Computed values

ZrFe6Ge4 (R-3m), neutral Ge vacancy, site 6c at 0 0 0.13, Ge-rich
functional: r2SCAN
unrelaxed defect formation energy: 2.17 eV
total moment difference (final − initial): 0.4 μB

hexagonal Mn12Sm2P7 (P-6, hexagonal), (21-30) face, top layer Mn, then P (out of MnP), Mn, P, Mn, Mn (out of MnP), Mn and SmMnP and, on the other side, top layer Mn, then P (out of MnP), Mn (out of MnP) and Mn
functional: r2SCAN
avg. surface energy γ_s: 1.59 J/m2
half the trace of the mean surface stress tensor (tensile positive): 0.3 N/m